DFT results

compound; case; theory; remark; result
Mn at the Σ19 symmetric tilt grain boundary of bcc Mo with boundary plane (116) and tilt axis [1-10]; solute coverage of one atom per 0.61 nm²; PBEsol; only its sign in r2SCAN was checked against measurements; Rice-Wang change in the work of separation per solute atom (negative if embrittling) (solute at its most stable site on either fracture surface) 0.52 eV
Cu (fcc) sigma-9 (221)[1-10] symmetric tilt boundary containing Cl; solute coverage of one atom per 0.77 nm²; r2SCAN; only its sign was checked against measurements; "Rice-Wang change in the work of separation per solute atom (negative if embrittling) (solute left where the cleavage finds it) -2.88 eV; change in the work of separation per area (solute left where the cleavage finds it) -0.60 J/m²"